GaSe, sheet, -1.5% uniaxial strain in its plane, at right angles to a shortest lattice vector | r2SCAN+D3(BJ)-ATM | elastic strain energy 1.706 meV/atom | σ$_{2D}$ (uniaxial, tensile positive) -1.202 N/m
trigonal Mg$_{3}$Sn$_{3}$S$_{5}$Se in P3m1 | DFT (PBEsol) | D$_{calc}$ 4.363 g/cm^3 | avg. NN distance r$_{NN}$ 2.718 Å | lattice parameter along the a axis 3.888 Å | lattice constant c 19.43 Å | avg. NN distance at the Sn site (6 neighbors) 2.878 Å
trigonal Al$_{3}$PAsSb in P3m1 | MS2 | hole effective mass (harmonic mean over directions) 0.285 m₀
trigonal Zn$_{3}$SeTe$_{2}$ in P3m1 | HSE06@PBE | calculated smallest direct gap 1.324 eV
orthorhombic tin monoxide in Cmce | rev-vdW-DF2 | hole effective mass (harmonic mean over directions) 0.884 m₀
cubic Be$_{4}$CuAl in F$\bar{4}$3m, -4.5% biaxial strain in the (110) plane | DFT (PBE) (remark: doubtful) | elastic strain energy 41.82 meV/atom
Hg3S2Se in P3m1 | DFT (r2SCAN) (remark: without LO-TO splitting) | ω$_{max}$(Γ) 275 1/cm
monoclinic Pb$_{4}$Zn$_{2}$SeTe$_{5}$ in Pm, +0.5% uniaxial strain along [100] | DFT (PBE) (remark: doubtful) | electron band mass 0.34 m₀
GeSi3C3Sn in Pm, -1.6% biaxial strain in the (010) plane | DFT (LDA) | maximum first-shell Ge–neighbour separation r$_{max}$ 2.286 Å | strain component in the direction normal to (010) 1.181 %
cubic NaTl$_{2}$Bi in Fm$\bar{3}$m | DFT (PBE) | D$_{calc}$ 8.603 g/cm^3 | avg. NN distance r$_{NN}$ 3.425 Å | lattice parameter along the a axis 7.909 Å | avg. NN distance at the Na site (8 neighbors) 3.425 Å
trigonal MgZn$_{2}$O$_{3}$ in P3m1, -1.5% biaxial strain in the (10-10) plane | DFT (PBEsol) | lattice constant c 15.29 Å | D$_{calc}$ 4.803 g/cm^3 | avg. NN distance r$_{NN}$ 1.964 Å | shortest center-to-vertex distance in the O coordination polyhedron 1.952 Å | maximum first-shell O–neighbour separation r$_{max}$ 1.984 Å | strain component in the direction normal to (10$\bar{1}$0) 1.663 %
rhombohedral ordered In$_{0.2}$Al$_{0.8}$Sb in R3m | DFT (PBEsol) | hole effective mass (harmonic mean over directions) 0.159 m₀